Computed values

At the r2SCAN meta-GGA level, aluminum replacing silicon next to oxygen replacing carbon in 4H-SiC (ground-state configuration in each charge state) (remark: not checked against measurements) shows a lowest diagonal component of the elastic dipole tensor in its principal axes, for charge state +1 and a Fermi level at the valence band edge (positive if it swells the crystal) of -2.0 eV, a middle principal elastic dipole moment at charge +1, Fermi level at VBM (sign convention: positive expands the crystal) of 3.4 eV and a P$_{max}$(q = +1, E$_{F}$ = E$_{VBM}$), largest eigenvalue of the elastic dipole tensor (positive = expansion) of 3.6 eV.
At the r2SCAN meta-GGA level, a substitutional gold impurity next to a sodium interstitial defect in c-Si (ground-state configuration in each charge state) (remark: the spin is unsure) shows a lowest diagonal component of the elastic dipole tensor in its principal axes, for charge state +1 and a Fermi level at the valence band edge (positive if it swells the crystal) of 3.8 eV, a middle principal elastic dipole moment at charge +1, Fermi level at VBM (sign convention: positive expands the crystal) of 10.4 eV and a P$_{max}$(q = +1, E$_{F}$ = E$_{VBM}$), largest eigenvalue of the elastic dipole tensor (positive = expansion) of 16.8 eV.
At the HSE06 hybrid DFT level, gallium replacing aluminum next to silicon replacing aluminum in wurtzite AlN in #186 (ground-state configuration in each charge state) (remark: not checked against measurements) shows a lowest diagonal component of the elastic dipole tensor in its principal axes, for charge state -1 and a Fermi level at the valence band edge (positive if it swells the crystal) of 3.2 eV, a middle principal elastic dipole moment at charge -1, Fermi level at VBM (sign convention: positive expands the crystal) of 8.0 eV and a P$_{max}$(q = -1, E$_{F}$ = E$_{VBM}$), largest eigenvalue of the elastic dipole tensor (positive = expansion) of 13.3 eV.
According to HSE06 hybrid DFT, sulfur replacing oxygen next to sulfur replacing oxygen in wurtzite ZnO (ground-state configuration in each charge state) (remark: not checked against measurements) has a lowest diagonal component of the elastic dipole tensor in its principal axes, for charge state +2 and a Fermi level at the valence band edge (positive if it swells the crystal) of 19.7 eV, a middle principal elastic dipole moment at charge +2, Fermi level at VBM (sign convention: positive expands the crystal) of 29.0 eV and a P$_{max}$(q = +2, E$_{F}$ = E$_{VBM}$), largest eigenvalue of the elastic dipole tensor (positive = expansion) of 31.2 eV.
According to HSE06 hybrid DFT, Al on Si's site next to Al on Si's site in Si2N2O in Cmc21 (in its lowest form at each charge) (remark: the supercell may bias an open shell's anisotropy; not checked against measurements) has an algebraically smallest eigenvalue of P$_{ij}$, the elastic dipole tensor, in the 0 charge state (positive if the crystal expands) of 7.3 eV, an intermediate eigenvalue of the elastic dipole tensor in charge state 0 (positive for lattice expansion) of 12.5 eV and a highest principal component of the elastic dipole tensor, P$_{max}$ (charge state 0, positive for expansion of the host) of 16.7 eV.
According to HSE06 hybrid DFT, yttrium replacing hafnium next to a hydrogen interstitial defect in baddeleyite-type HfO$_{2}$ (ground-state configuration in each charge state) (remark: the pair may not be bound; not checked against measurements) has a lowest diagonal component of the elastic dipole tensor in its principal axes, for charge state -2 and a Fermi level at the valence band edge (positive if it swells the crystal) of 6.7 eV, a middle principal elastic dipole moment at charge -2, Fermi level at VBM (sign convention: positive expands the crystal) of 11.6 eV and a P$_{max}$(q = -2, E$_{F}$ = E$_{VBM}$), largest eigenvalue of the elastic dipole tensor (positive = expansion) of 18.8 eV.
At the HSE06 hybrid DFT level, Mn on Ga's site next to a vacancy of Ga in wurtzite GaN in P63mc (in its lowest form at each charge) (remark: the spin is unsure; not checked against measurements) shows a lowest diagonal component of the elastic dipole tensor in its principal axes, for charge state -1 and a Fermi level at the valence band edge (positive if it swells the crystal) of -1.3 eV, a middle principal elastic dipole moment at charge -1, Fermi level at VBM (sign convention: positive expands the crystal) of 3.6 eV and a P$_{max}$(q = -1, E$_{F}$ = E$_{VBM}$), largest eigenvalue of the elastic dipole tensor (positive = expansion) of 7.3 eV.
At the DD-r2SCAN level, magnesium replacing hafnium next to tungsten replacing hafnium in HfZrO$_{4}$ in #7 (ordered phase of the alloy, minimum-energy defect configuration at each q) (remark: not checked against measurements) shows an algebraically smallest eigenvalue of P$_{ij}$, the elastic dipole tensor, in the 0 charge state (positive if the crystal expands) of -9.8 eV, an intermediate eigenvalue of the elastic dipole tensor in charge state 0 (positive for lattice expansion) of -5.1 eV and a highest principal component of the elastic dipole tensor, P$_{max}$ (charge state 0, positive for expansion of the host) of -0.4 eV.
At the HSE06 hybrid DFT level, hafnium replacing germanium next to a missing oxygen atom in alpha-quartz GeO$_{2}$ in #152 (ground-state configuration in each charge state) (remark: the pair may not be bound; not checked against measurements) shows an algebraically smallest eigenvalue of P$_{ij}$, the elastic dipole tensor, in the 0 charge state (positive if the crystal expands) of -0.2 eV, an intermediate eigenvalue of the elastic dipole tensor in charge state 0 (positive for lattice expansion) of 0.2 eV and a highest principal component of the elastic dipole tensor, P$_{max}$ (charge state 0, positive for expansion of the host) of 6.3 eV.
According to r2SCAN meta-GGA, cobalt replacing hafnium in HfSiO$_{4}$ in #141 (ground-state configuration in each charge state) (remark: the supercell may bias an open shell's anisotropy; not checked against measurements) has a lowest diagonal component of the elastic dipole tensor in its principal axes, for charge state -1 and a Fermi level at the valence band edge (positive if it swells the crystal) of -8.2 eV, a middle principal elastic dipole moment at charge -1, Fermi level at VBM (sign convention: positive expands the crystal) of -4.1 eV and a P$_{max}$(q = -1, E$_{F}$ = E$_{VBM}$), largest eigenvalue of the elastic dipole tensor (positive = expansion) of 2.3 eV.
According to HSE06 hybrid DFT, a potassium interstitial defect in theta-Al$_{2}$O$_{3}$ (most stable configuration on the diffusion path) (remark: not checked against measurements) has a lowest diagonal component of the elastic dipole tensor in its principal axes, for charge state +1 and a Fermi level at the valence band edge (positive if it swells the crystal) of 12.8 eV, a middle principal elastic dipole moment at charge +1, Fermi level at VBM (sign convention: positive expands the crystal) of 21.9 eV and a P$_{max}$(q = +1, E$_{F}$ = E$_{VBM}$), largest eigenvalue of the elastic dipole tensor (positive = expansion) of 39.7 eV.
At the HSE06 hybrid DFT level, Sr on La's site next to Sr on La's site in rhombohedral LaAlO3 in R-3c (in its lowest form at each charge) (remark: rough, as the host's stress is far from linear; the pair may not be bound; not checked against measurements) shows a lowest diagonal component of the elastic dipole tensor in its principal axes, for charge state -2 and a Fermi level at the valence band edge (positive if it swells the crystal) of -0.4 eV, a middle principal elastic dipole moment at charge -2, Fermi level at VBM (sign convention: positive expands the crystal) of 1.1 eV and a P$_{max}$(q = -2, E$_{F}$ = E$_{VBM}$), largest eigenvalue of the elastic dipole tensor (positive = expansion) of 4.1 eV.